Calculated properties

Sc2GaAl3N6 (C2/m) was studied in PBE0 (remark: doubtful: it includes the strain energy of another functional's geometry), where its enthalpy of mixing ΔH<sub>mix</sub> from the R-3m end members ScAlN<sub>2</sub> and GaAlN<sub>2</sub> equals 5.273 meV/atom.
Within DFT (PBEsol), the (11-20) α-CTa<sub>2</sub> surface (P-3m1, trigonal) (6.2 Å thick) is found to have a calculated band gap of 0.0 eV. Experimentally, bulk CTa2 (P-3m1) has a band gap of 0 eV (a metal, no gap).